First-principles data

Within hybrid DFT (HSE06), InAl3N3Sb (Cm) is found to have a volume of 16.1 Å³/atom.

GdAuOSe (#129) was studied in hybrid DFT (HSE06), where its largest spin moment on one atom equals 6.850 μB.

Within GW (G₀W₀@HSE06), Al4TeSe5 (#5) is found to have an onset of strong absorption (10 per μm) of 3.455 eV, a reflectance at 589 nm of 28.21 %, a refractive index at 589 nm of 3.266, an extinction coefficient at 589 nm of 0.003, a refractive index at 193 nm of 2.925 and an extinction coefficient at 193 nm of 2.724.

SrMg2Ag4 (I4/mmm) (+1% uniaxial strain along [110]) was studied in DFT (r2SCAN), where its volume equals 21.3 Å³/atom.